We ran r²SCAN on ReSTe (space group F-43m) (+3% isotropic strain within the (111) plane) and found that its E_strained − E_unstrained is 18.55 meV/atom and its mean in-plane stress (negative in compression) is 4.287 GPa.

When VSn (space group P6/mmm) (-1% isotropic strain within the (10-10) plane) is calculated with SevenNet-l3i5 (machine-learned potential), the E_strained − E_unstrained is 2.183 meV/atom and the mean in-plane stress (negative in compression) is -1.765 GPa.

We ran MACE-MPA-0 (machine-learned potential) on NiRuF6 (space group P312) (-3% uniaxial strain parallel to [1-100]) and found that its E_strained − E_unstrained is 2.950 meV/atom and its axial stress under uniaxial loading (tensile positive) is -2.620 GPa.

When Sr4MgZnSb4 (space group Cm) (+1.5% isotropic strain within the (001) plane) is calculated with r²SCAN, the E_strained − E_unstrained is 2.935 meV/atom and the mean in-plane stress (negative in compression) is 0.955 GPa.

When hexagonal delafossite YCuO2 (+1.2% isotropic strain within the (10-10) plane) is calculated with r²SCAN, the E_strained − E_unstrained is 3.340 meV/atom and the mean in-plane stress (negative in compression) is 3.056 GPa.

We ran PET-OMat-S (machine-learned potential) on CoPt2Ni8 (space group C2/m) (+1% isotropic strain within the (010) plane) and found that its E_strained − E_unstrained is 1.660 meV/atom and its mean in-plane stress (negative in compression) is 2.200 GPa.

We ran r²SCAN on Ca3SiO (space group Imma) (+1% uniaxial strain parallel to [100]) and found that its E_strained − E_unstrained is 0.738 meV/atom and its axial stress under uniaxial loading (tensile positive) is 1.246 GPa.

We ran EAM (force field) on Co4CuAl5 (space group R-3m) (biaxially strained by +3% in the (0001) plane, cell otherwise fixed) and found that its E_strained − E_unstrained is 15.59 meV/atom and its mean in-plane stress (negative in compression) is 5.158 GPa.

We ran HSE06 on SrAg4Zn (space group P-6m2) (+2% biaxial strain in the (0001) plane) and found that its E_strained − E_unstrained is 4.691 meV/atom and its mean in-plane stress (negative in compression) is 1.371 GPa.

We ran r²SCAN on Ba2Cu4Sn3Bi (space group P-4m2) (+2% biaxial strain in the (100) plane) and found that its E_strained − E_unstrained is 5.608 meV/atom and its mean in-plane stress (negative in compression) is 1.845 GPa.

When CrB-type niobium monoboride (space group Cmcm) (+1% isotropic strain within the (010) plane) is calculated with PET-MAD-S 1.6 (machine-learned potential), the E_strained − E_unstrained is 3.875 meV/atom and the mean in-plane stress (negative in compression) is 5.444 GPa.

When Ta2Ni3 (space group P4/nmm) (biaxially strained by +1% in the (001) plane, cell otherwise fixed) is calculated with EAM (force field) (remark: doubtful: it relaxed to a cell whose proportions differ from the given one's by over 8%), the E_strained − E_unstrained is 2.212 meV/atom and the mean in-plane stress (negative in compression) is 2.632 GPa.